Computed values

Calculations on the gas-phase reaction SnCl3(OEt) → SnHCl3 + MeCHO with PBE0-D3(BJ) (remark: not checked against measurements) yield a one-step enthalpy of the transition state relative to the reactants at 298 K of 196.5 kJ mol⁻¹ and a STS − S_reactants at 298 K and 1 bar, single step of -4 J/(mol K). Calculations on the gas-phase reaction ZrI4 + H2O → ZrI3(OH) + HI with CCSD(T)//PBE0-D3(BJ) (remark: not checked against measurements; the barrier from the reactants' complex may be much higher) yield a ΔH‡ (298 K), one step, relative to separated reactants of 29.4 kJ mol⁻¹.